Calculated properties

Ba4Ca2In4NOF25 (Pm)
functional: r²SCAN
ΔEf: -3.27 eV per atom

cubic NiMgH3 (Pm-3m, #221)
functional: r²SCAN
shear modulus: 47 GPa
Young modulus: 125 GPa

hexagonal Zr3BN5 (P-6, #174)
functional: r²SCAN
mean atomic volume: 12.9 Å³/atom

ZnBeBPN4 (I-4)
functional: r²SCAN
clamped-ion permittivity ε∞ computed with the r2SCAN functional: 4.81

tetragonal Pd3Ni2 (I4/mmm, #139)
functional: r²SCAN
shear modulus: 72 GPa
Young modulus: 193 GPa

CmSI (Pmmn)
functional: HSE06
computed Eg^dir: 3.45 eV

Zr2AlSb2 (P4/nmm)
functional: r2SCAN+rVV10
mean atomic volume: 22.7 Å³/atom

SbB2O2F5 (P-1)
functional: HSE06
computed Eg^dir: 6.66 eV

Nb3As4 (C2/m)
functional: r2SCAN+rVV10
mass per unit volume: 7.77 g/cm^3
energy relative to competing phases: 32 meV per atom
energy of cohesion: 5.36 eV per atom
density of states at the Fermi level: 0.22 per eV per atom

hexagonal arsenic telluride (As2Te3) (P63, #173)
functional: HSE06
computed band gap: 1.31 eV
measured: As2Te3 (amorphous): optical gap 0.83 eV (298 K, Tauc gap)

B2 IrSc (Pm-3m, #221)
functional: r²SCAN
mass per unit volume: 11.89 g/cm^3
energy relative to competing phases: -122 meV per atom
energy of cohesion: 6.68 eV per atom
density of states at the Fermi level: 0.18 per eV per atom

trigonal Zr3O2N2I2 (P-3m1, #164)
functional: r2SCAN+rVV10
magnetization M: 0.00 μ_B/atom

monoclinic fergusonite lutetium niobate
functional: DD-r2SCANH with spin-orbit coupling
computed band gap: 6.01 eV

Ni4OsTa3Te4 (P2/m)
functional: r2SCAN+rVV10
ΔEf: -0.34 eV per atom

cubic trinickel tetrasulfide (Ni3S4) (Fd-3m, #227)
functional: r²SCAN
computed band gap: 0.00 eV

trigonal Cd2Hg3Te5 (P3m1, #156)
functional: r2SCAN+rVV10
magnetization M: 0.00 μ_B/atom